According to ωB97M-V/SMD//B3LYP-D4 with 12 explicit outer waters and a learned potential's vibrations, the aqueous conversion of [Si(H2SiO4)(OH)3]⁻ (tetrahedral, singlet, ligand bound by 1 O, protonated at O ×2) to [Si(H3SiO4)(OH)4]⁻ (trigonal bipyramidal, singlet, ligand bound by 1 O, protonated at O ×3) (balanced by liquid water; ligand, in any protonation state: silicate) (remark: not checked against measurements; unsure by about 10 kJ/mol) has a standard Gibbs energy change (ΔG°, 25 °C) of 47.0 kJ mol⁻¹. At the LC-ωPBE-D3(BJ)/SMD//B3LYP-D4 with no outer waters level, the aqueous conversion of [CrO(O2)2(OH)]⁻ (roughly pentagonal pyramidal, singlet, ligand bound by 4 O) to [CrO2(HO2)(O2)]⁻ (trigonal bipyramidal, singlet, ligand bound by 3 O, protonated at O) (balanced by liquid water; ligand, in any protonation state: peroxide) (remark: not checked against measurements) shows a standard Gibbs energy change (ΔG°, 25 °C) of 6.1 kJ mol⁻¹. At the ωB97M-V/SMD//B3LYP-D4 with no outer waters level, the aqueous conversion of [SnCl2(H2O)2] (seesaw, singlet) to [SnCl2(H2O)] (trigonal pyramidal, singlet) (balanced by liquid water) (remark: not checked against measurements) shows a standard Gibbs energy change (ΔG°, 25 °C) of -2.6 kJ mol⁻¹. According to PBE0-D3(BJ)/SMD//B3LYP-D4 with no outer waters, the aqueous conversion of [Ru(P2O7)(H2O)4]⁻ (octahedral, doublet, ligand bound by 2 phosphoryl O) to [Ru(HP2O7)(OH)(H2O)3]⁻ (octahedral, doublet, ligand bound by 2 phosphoryl O, protonated at phosphoryl O) (balanced by liquid water; ligand, in any protonation state: pyrophosphate) (remark: not checked against measurements) has a standard Gibbs energy change (ΔG°, 25 °C) of -4.2 kJ mol⁻¹. According to PBE0-D3(BJ)/SMD//B3LYP-D4 with no outer waters, the aqueous conversion of [Cu(C2H2N3)(H2O)5]⁺ (octahedral, doublet, ligand bound by 1 ring N) to [Cu(C2H2N3)(H2O)4]⁺ (square pyramidal, doublet, ligand bound by 1 ring N) (balanced by liquid water; ligand, in any protonation state: 1,2,4-triazole) (remark: not checked against measurements) has a standard Gibbs energy change (ΔG°, 25 °C) of -1.5 kJ mol⁻¹. According to r²SCAN-D4/SMD//B3LYP-D4 with no outer waters, the aqueous conversion of [WO2(C2H4O2)(OH)2(H2O)] (distorted octahedral, singlet, ligand bound by 1 carboxyl O, protonated at carboxyl O) to [WO2(C2H3O2)(OH)(H2O)] (octahedral, singlet, ligand bound by 2 carboxyl O) (balanced by liquid water; ligand, in any protonation state: acetate) (remark: not checked against measurements) has a standard Gibbs energy change (ΔG°, 25 °C) of 6.5 kJ mol⁻¹. At the r²SCAN-D4/SMD//B3LYP-D4 with no outer waters level, the aqueous conversion of [HfF(OH)2(H2O)4]⁺ (pentagonal bipyramidal, singlet) to [HfF(OH)2(H2O)5]⁺ (dodecahedral, singlet) (mass-balanced with liquid-phase water) (remark: not checked against measurements) shows a standard Gibbs energy change (ΔG°, 25 °C) of 20.8 kJ mol⁻¹. At the ωB97M-V/SMD//B3LYP-D4 with no outer waters level, the aqueous conversion of [CeCl(H2O)7]³⁺ (square antiprismatic, singlet) to [CeCl(H2O)9]³⁺ (bicapped square antiprismatic, singlet) (mass-balanced with liquid-phase water) (remark: not checked against measurements) shows a standard Gibbs energy change (ΔG°, 25 °C) of 34.7 kJ mol⁻¹. According to r²SCAN-D4/SMD//B3LYP-D4 with no outer waters, the aqueous conversion of [In(C10H12N2O8)(H2O)2]⁻ (dodecahedral, singlet, ligand bound by 2 amine N and 4 carboxyl O) to [In(C10H12N2O8)(H2O)]⁻ (pentagonal bipyramidal, singlet, ligand bound by 2 amine N and 4 carboxyl O) (balanced by liquid water; ligand, in any protonation state: ethylenediaminetetraacetate) (remark: not checked against measurements) has a standard Gibbs energy change (ΔG°, 25 °C) of -15.7 kJ mol⁻¹. According to r²SCAN-D4/SMD//B3LYP-D4 with no outer waters, the aqueous conversion of [Sn(C2H3N3)(OH)(H2O)2]⁺ (distorted seesaw, singlet, ligand bound by 1 ring N, protonated at ring N) to [Sn(C2H3N3)(OH)(H2O)3]⁺ (square pyramidal, singlet, ligand bound by 1 ring N, protonated at ring N) (balanced by liquid water; ligand, in any protonation state: 1,2,4-triazole) (remark: not checked against measurements) has a standard Gibbs energy change (ΔG°, 25 °C) of 11.2 kJ mol⁻¹. At the PBE0-D3(BJ)/SMD//B3LYP-D4 with no outer waters level, the aqueous conversion of [Co(C4H4O6)(H2O)3] (octahedral, quartet, ligand bound by 1 alcohol OH and 2 carboxyl O, protonated at alcohol O and coordinated alcohol O) to [Co(C4H4O6)(H2O)4] (octahedral, quartet, ligand bound by 2 carboxyl O, protonated at alcohol O ×2) (balanced by liquid water; ligand, in any protonation state: L-tartrate) (remark: not checked against measurements) shows a standard Gibbs energy change (ΔG°, 25 °C) of 8.5 kJ mol⁻¹. According to r²SCAN-D4/SMD//B3LYP-D4 with no outer waters, the aqueous conversion of [VO2(H3PO4)(H2O)3]⁺ (distorted octahedral, singlet, ligand bound by 1 phosphoryl O, protonated at phosphoryl O ×3) to [VO(H2PO4)(OH)(H2O)3]⁺ (octahedral, singlet, ligand bound by 1 phosphoryl O, protonated at phosphoryl O ×2) (balanced by liquid water; ligand, in any protonation state: phosphate) (remark: not checked against measurements) has a standard Gibbs energy change (ΔG°, 25 °C) of -0.2 kJ mol⁻¹. According to r²SCAN-D4/SMD//B3LYP-D4 with no outer waters, the aqueous conversion of [SbF3(H2O)2] (roughly square pyramidal, singlet) to [SbF3(H2O)] (seesaw, singlet) (mass-balanced with liquid-phase water) (remark: not checked against measurements) has a standard Gibbs energy change (ΔG°, 25 °C) of -4.6 kJ mol⁻¹. According to ωB97M-V/SMD//B3LYP-D4 with 12 explicit outer waters and a learned potential's vibrations, the aqueous conversion of [Si(C2O4)2(H2O)2] (octahedral, singlet, ligand bound by 4 carboxyl O) to [Si(C2HO4)(C2O4)(OH)(H2O)2] (octahedral, singlet, ligand bound by 3 carboxyl O, protonated at carboxyl O) (balanced by liquid water; ligand, in any protonation state: oxalate) (remark: not checked against measurements; unsure by about 10 kJ/mol) has a standard Gibbs energy change (ΔG°, 25 °C) of 27.0 kJ mol⁻¹. According to LC-ωPBE-D3(BJ)/SMD//B3LYP-D4 with no outer waters, the aqueous conversion of C3H4O4 (singlet, protonated at carboxyl O ×2) to C3H4O4 (singlet, closed by a hydrogen bond from an acidic OH to another of its oxygens, protonated at carboxyl O ×2) (ligand, in any protonation state: malonate) (remark: not checked against measurements) has a standard Gibbs energy change (ΔG°, 25 °C) of -5.3 kJ mol⁻¹. At the LC-ωPBE-D3(BJ)/SMD//B3LYP-D4 with no outer waters level, the aqueous conversion of [Hf(NH2O)(OH)3(H2O)2] (distorted pentagonal bipyramidal, singlet, ligand bound by 1 O on N and 1 amine N) to [Hf(NH2OH)(OH)4(H2O)] (octahedral, singlet, ligand bound by 1 O on N, protonated at amine N) (balanced by liquid water; ligand, in any protonation state: hydroxylamine) (remark: not checked against measurements) shows a standard Gibbs energy change (ΔG°, 25 °C) of -6.2 kJ mol⁻¹.